{"compound": "CoMnO3", "space_group": "R-3, rhombohedral", "method": "r2SCAN+U", "maximum local magnetic moment [Bohr magnetons]": 2.58, "saturation magnetization [T]": 0.00, "ferromagnetic stabilization energy relative to the lowest competing magnetic order [meV per magnetic atom]": -52, "measured": "saturation magnetisation = 0.161 T (ilmenite, 298 K)"}
{"compound": "LiC2", "space_group": "P6/mmm, hexagonal", "method": "PBE", "shear modulus [GPa]": 115, "elastic modulus [GPa]": 290}
{"compound": "LiUN2", "space_group": "P-3m1, trigonal", "method": "r²SCAN", "total magnetic moment per atom [Bohr magnetons per atom]": 0.0}
{"compound": "Fe2NBr2", "space_group": "I4/mmm, tetragonal", "method": "r2SCAN+rVV10", "average volume per atom [Å³ per atom]": 19}
{"compound": "Cs3Cu3As2", "space_group": "R-3m", "method": "PBE", "crystal density [g/cm3]": 4.86, "energy above the convex hull of competing phases [meV per atom]": -12, "cohesive energy [eV atom⁻¹]": 2.61}
{"compound": "Ba2Co2As2Cl", "space_group": "I4/mmm, tetragonal", "system": "double counting: following, kelvin: 600", "method": "PBEsol+DMFT at 600 K", "magnetic-ion PDOS normalized to the total DOS at the poorer DMFT gap edge (0 when the gap is absent or determined by a wide band) [%]": 0.0}
{"compound": "LuCo3Be2", "space_group": "P6/mmm, hexagonal", "method": "r²SCAN", "average volume per atom [Å³ per atom]": 12}
{"compound": "SrHgSn", "space_group": "P63mc, hexagonal", "method": "r²SCAN", "average volume per atom [Å³ per atom]": 29}
{"compound": "Ba3Zn2S5", "space_group": "P21/m, monoclinic", "method": "r²SCAN", "total magnetic moment per atom [Bohr magnetons per atom]": 0.0}
{"compound": "ZrNb3", "space_group": "Fm-3m, cubic", "method": "r²SCAN", "shear modulus [GPa]": 18, "elastic modulus [GPa]": 52, "measured": "Nb0.75Zr0.25 (alloy, Im-3m): Young's modulus = 84.8 GPa (polycrystal, 300 K, 0.25 mm wire)"}
{"compound": "HoCrWO6", "space_group": "Pna21, orthorhombic", "method": "r2SCAN+U", "ΔHf [eV atom⁻¹]": -2.9}
{"compound": "CsKTe", "space_group": "Pnma, orthorhombic", "method": "r²SCAN", "total magnetic moment per atom [Bohr magnetons per atom]": 0.0}
{"compound": "GaAsO4", "space_group": "I41md, tetragonal", "method": "HSE06", "calculated electronic band gap [eV]": 2.4}
{"compound": "Na2PdTe", "space_group": "Cmcm", "method": "r²SCAN", "ΔHf [eV atom⁻¹]": -0.8}
{"compound": "Lu2TeO6", "space_group": "P-31c, trigonal", "method": "PBE", "crystal density [g/cm3]": 7.86, "energy above the convex hull of competing phases [meV per atom]": 89, "cohesive energy [eV atom⁻¹]": 5.66}
{"compound": "GaI", "space_group": "Fm-3m, cubic", "method": "HSE06", "calculated electronic band gap [eV]": 1.9}